We ran HSE06 on Ru replacing Si in amorphous SiN (atomic ratio Si:N = 42.9:57.1) (mean over sites) (remark: this method missed its lab check in oxides; a learned potential made the glass) and found that its vertical charge transition level above the VBM, charge 0 to -1 is 2.61 eV, its vertical trap depth below the conduction band edge for q = 0 → -1 is 1.60 eV, its vertical charge transition level above the VBM, charge -1 to 0 is 1.08 eV, its vertical trap depth below the conduction band edge for q = -1 → 0 is 3.14 eV, its vertical charge transition level above the VBM, charge -1 to -2 is 3.55 eV and its vertical trap depth below the conduction band edge for q = -1 → -2 is 0.66 eV. We ran HSE06 on Ni on Ti's site in amorphous TiO2 (mean over sites) (remark: this method missed its lab check; a learned potential made the glass) and found that its vertical charge transition level above the VBM, charge -2 to -1 is 0.43 eV and its vertical trap depth below the conduction band edge for q = -2 → -1 is 3.81 eV. We ran HSE06 on interstitial Ag in amorphous O-In (40 at.% In, balance O) (mean over sites) (remark: this method missed its lab check; a learned potential made the glass; only 2 of 6 sites gave a value) and found that its vertical charge transition level above the VBM, charge +3 to +2 is 1.98 eV and its vertical trap depth below the conduction band edge for q = +3 → +2 is 0.02 eV. When Zn on Si's site in amorphous SiO2 (mean over sites) is calculated with HSE06 (remark: this method missed its lab check; a learned potential made the glass; HSE06 spreads holes too much in silica; often inside a band), the vertical charge transition level above the VBM, charge 0 to -1 is 7.99 eV and the vertical trap depth below the conduction band edge for q = 0 → -1 is -0.50 eV.